Relaxed structures from a DFT study of the aqueous oxidation of the Si-H bond of SiF3-H by H2O2 with HF; 3 further explicit waters, its parts already together, multistep oxidation

They can include metastable forms and fragments. Learned potentials proposed many of the starting structures.

The reactants' complex (4 F, 10 H, 5 O and 1 Si atoms, singlet), relaxed in B3LYP-D4 in a continuum of water:
20
pbc="F F F"
F 0.583 -0.766 1.37
Si 1.206 -1.794 0.326
F 0.808 -3.242 0.894
F 2.79 -1.756 0.567
H 0.87 -1.721 -1.078
O 2.043 1.784 -0.039
O 1.873 0.566 -0.786
F -0.135 1.15 -2.453
O -1.626 -1.796 -0.101
O -0.315 1.999 1.359
O -1.699 0.846 -0.696
H 1.219 1.837 0.511
H 1.215 0.813 -1.484
H -0.861 1.011 -1.68
H -1.928 -2.39 -0.806
H -2.147 -2.048 0.677
H -0.324 1.459 2.166
H -0.561 2.894 1.645
H -1.28 1.277 0.091
H -1.731 -0.124 -0.481

The products' complex (4 F, 10 H, 5 O and 1 Si atoms, singlet), relaxed in B3LYP-D4 in a continuum of water:
20
pbc="F F F"
F 1.161 2.917 1.188
Si 0.984 1.607 0.166
F -0.541 2.081 -0.326
F 1.744 2.367 -1.111
H -0.742 0.148 1.35
O -1.983 -0.704 0.963
O 0.096 0.69 1.574
F 2.391 0.888 0.72
O 0.752 0.087 -0.883
O 1.462 -2.245 0.07
O -1.71 -0.455 -1.784
H -2.809 -0.313 1.289
H 0.674 0.126 2.114
H -2.195 0.258 -2.231
H -0.153 -0.065 -1.274
H 1.064 -0.794 -0.502
H 1.214 -2.319 1.006
H 2.422 -2.389 0.058
H -1.793 -1.229 -2.365
H -2.038 -0.657 -0.019

An intermediate (4 F, 10 H, 5 O and 1 Si atoms, singlet), relaxed in B3LYP-D4 in a continuum of water:
20
pbc="F F F"
F -0.493 0.483 -3.125
Si 0.838 0.697 -2.112
F 2.162 0.887 -1.024
F 0.779 -0.901 -1.693
H 1.673 1.189 -3.216
O -0.909 -2.175 0.073
O -2.191 -1.652 -0.32
F -0.046 1.706 -1.151
O -1.881 0.903 0.762
O -0.197 -0.566 2.062
O 2.117 0.325 1.62
H -0.31 -1.862 -0.641
H -0.361 -1.321 1.42
H -2.185 -0.734 0.05
H -1.377 1.415 0.1
H -2.565 1.492 1.116
H -0.836 0.141 1.719
H 2.81 -0.326 1.816
H 2.193 0.516 0.656
H 0.777 -0.216 1.888

An intermediate (4 F, 10 H, 5 O and 1 Si atoms, singlet), relaxed in B3LYP-D4 in a continuum of water:
20
pbc="F F F"
F -3.415 -1.138 1.984
Si -2.084 -0.224 1.526
F -2.188 -0.747 -0.03
F -2.899 1.179 1.701
H -1.232 -0.856 2.551
O -0.596 1.617 0.076
O -0.55 0.672 1.166
F 1.751 0.293 1.889
O -0.393 -1.531 -2.058
O 1.006 0.585 -1.739
O 3.127 -0.005 -0.455
H -0.392 2.465 0.513
H 0.806 0.44 1.59
H 2.776 0.024 0.461
H -1.104 -1.378 -1.405
H -0.841 -1.592 -2.917
H 0.48 -0.279 -1.936
H 0.448 1.077 -1.059
H 1.887 0.321 -1.265
H 3.413 -0.922 -0.594

An intermediate (4 F, 10 H, 5 O and 1 Si atoms, singlet), relaxed in B3LYP-D4 in a continuum of water:
20
pbc="F F F"
F 0.823 -0.494 3.025
Si 1.712 0.044 1.752
F 0.326 0.688 1.032
F 2.291 1.568 1.982
H 2.98 -0.612 2.192
O 1.139 -1.016 -0.809
O 2.018 -0.949 0.351
F -1.881 1.431 -1.939
O 0.844 1.154 -1.945
O -2.196 0.346 0.229
O -0.987 -2.09 -0.168
H 0.2 -1.477 -0.517
H -1.389 0.577 0.739
H -0.122 1.335 -1.999
H 1.221 1.899 -1.448
H 1.011 -0.031 -1.246
H -2.069 1.006 -1.05
H -2.961 0.615 0.763
H -1.321 -2.631 -0.903
H -1.64 -1.363 -0.041
